crystal & system & functional & remark & result \\
\hline
beta-trisilicon tetranitride & interstitial Rh, spin-polarized, total moment 1 μB at charge state -2 and 0 μB at charge state -3 & HSE06 hybrid DFT & one charge is never the lowest (negative U); the same atoms are lower as another defect; such values missed their lab check & E(q = -2, Req of q = -3) − E(q = -2, Req of q = -2) 0.90 eV; Huang–Rhys factor in charge state -2, starting from the geometry of charge state -3 17; accepting-mode phonon energy ħΩ for charge state -2, along the -2/-3 configuration coordinate 44 meV; E(q = -3, Req of q = -2) − E(q = -3, Req of q = -3) 1.23 eV; Huang–Rhys factor in charge state -3, starting from the geometry of charge state -2 17; accepting-mode phonon energy ħΩ for charge state -3, along the -2/-3 configuration coordinate 68 meV \\
elemental silicon-I & Sb–vacancy pair, spin-polarized, total moment 0 μB at charge state +1 and 1 μB at charge state 0 & HSE06 hybrid DFT & the spin is unsure; such values missed their lab check & E(q = +1, Req of q = 0) − E(q = +1, Req of q = +1) 0.11 eV; Huang–Rhys factor in charge state +1, starting from the geometry of charge state 0 5.9; accepting-mode phonon energy ħΩ for charge state +1, along the +1/0 configuration coordinate 19 meV; E(q = 0, Req of q = +1) − E(q = 0, Req of q = 0) 0.13 eV; Huang–Rhys factor in charge state 0, starting from the geometry of charge state +1 6.4; accepting-mode phonon energy ħΩ for charge state 0, along the +1/0 configuration coordinate 21 meV \\